Calculated properties

a-HfO₂ (6.7 OH nm⁻²) with adsorbed Mo(CO)₅ formed from Mo(CO)₆ by release of CO, reaction Mo(CO)5* + H2 → Mo(CO)4(H2)* + CO, 1.19 nm² supercell; ωB97M-V//r²SCAN+rVV10 (remark: not checked against measurements; one patch of a glass that a learned potential made); reaction energy (from the separated reactants to the adsorbed products): 0.40 eV; reaction energy (from the separated reactants to the separated products): 0.78 eV; desorption energy of the gaseous product: 0.39 eV